DFT results

| formula | symmetry | case | method | remark | energy of substitution [eV] |
|---|---|---|---|---|---|
| Cu3Ag2 | #129 | point defect Cd_Ag (13-fold site), sublattice concentration 1/16 | BEEF-vdW | - | -0.19 |
| WSTe | #1 | point defect As_Te (site 1 of 4), sublattice concentration 1/8 | r2SCAN | doubtful: it includes the strain energy of another functional's geometry | 0.47 |
| trirutile Ta2NiO6 | - | point defect Cd_Ni, sublattice concentration 1/4 | PBEsol | - | -0.73 |
| RuAl2 | Fddd | Br substituting for Ru, 1 in 8 | r2SCAN | - | 6.85 |
| Pb3O4 | #55 | point defect As_Pb (site 1 of 2), sublattice concentration 1/12 | r2SCAN | - | -0.23 |
| Al3Ga5Sb8 | #8 | point defect Te_Sb (site 2 of 8), sublattice concentration 1/24 | PBEsol+D3(BJ) | doubtful: it includes the strain energy of another functional's geometry | 0.30 |
| Mo2ZrO8 | #12 | point defect Se_O (site 3 of 3), sublattice concentration 1/48 | r2SCAN+rVV10 | doubtful: the cells may differ in a second way, such as a distortion that only some of them made, so their differences needn't come from the stated change | 3.75 |
| Ca5As3 | #193 | point defect Ta_Ca (14-fold site), sublattice concentration 1/20 | vdW-DF-cx | doubtful: it includes the strain energy of another functional's geometry | 3.98 |
| t-ZrO2 | - | point defect Au_Zr, sublattice concentration 1/16 | PET-OMat-S (machine-learned potential) | - | 11.70 |
| SnTi3 | #221 | point defect La_Ti, sublattice concentration 1/24 | MACE-MPA-0 (machine-learned potential) | - | 1.19 |
| Ta2NbW4 | Cm | Hf substituting for Ta (8-fold site), 1 in 8 | HSE06 | doubtful: it includes the strain energy of another functional's geometry | 0.95 |
| HCuOF | #14 | point defect Zn_Cu, sublattice concentration 1/8 | PBEsol | - | -2.04 |
| InAgTe2 | #33 | point defect Pb_In, sublattice concentration 1/8 | AM05 | doubtful: it includes the strain energy of another functional's geometry | 0.92 |
| In8IrLa2 | #65 | point defect Zr_La, sublattice concentration 1/6 | PBEsol | - | 1.22 |
| Ni2LaO4 | #15 | point defect K_La, sublattice concentration 1/4 | PBEsol | doubtful: it relaxed to a cell whose proportions differ from the given one's by over 8% | 6.23 |
| PdV3N | #166 | point defect S_N, sublattice concentration 1/7 | r2SCAN | - | 3.11 |
| Ga3NiLa4 | #25 | point defect Y_La (9-fold site), sublattice concentration 1/16 | AM05 | doubtful: it includes the strain energy of another functional's geometry | -0.22 |
| Mn2Ge | #194 | point defect Fe_Ge, sublattice concentration 1/12 | r2SCAN | - | 0.86 |
| Sc3ZrPd12 | P4/mmm | Ta substituting for Sc (site 2 of 2), 1 in 6 | BEEF-vdW | doubtful: it includes the strain energy of another functional's geometry | 1.23 |
| cubic FeBaO3 | - | point defect Al_Fe, sublattice concentration 1/7 | r2SCAN | doubtful: the cells may differ in a second way, such as a distortion that only some of them made, so their differences needn't come from the stated change | -3.22 |
| Cu2C3S3 | P-1 | Ge substituting for C (site 3 of 3), 1 in 12 | PBEsol | - | 2.17 |
| In2AcRbBr6 | #146 | point defect Tl_In (site 1 of 2), sublattice concentration 1/6 | r2SCAN | - | -0.53 |
| kesterite Cu2ZnSnSe4 | I-4 | Pd substituting for Sn, 1 in 4 | PBEsol | - | 1.18 |
| TiTaRuCo | Pmmm | W substituting for Ta, 1 in 8 | r2SCAN | - | 1.07 |